Computed values

SnNbCl6 (#12) / r²SCAN+rVV10 / net spin moment: 0.12 μB per atom
As (#164) / r²SCAN+rVV10 / theoretical E_gap: 0.00 eV; vs experiment: As (amorphous): band gap = 1.18 eV (300 K)
Sr3RhTi2O9 (#123) / r²SCAN / Ti–O nearest-neighbor distance: 1.93 Å / Rh–O nearest-neighbor distance: 1.96 Å / Sr–O nearest-neighbor distance: 2.76 Å
K2(OH)Br (#11) / r²SCAN / average Bader volume of K: 21.7 Å3 / average Bader volume of O: 21.2 Å3 / average Bader volume of H: 3.9 Å3 / average Bader volume of Br: 46.0 Å3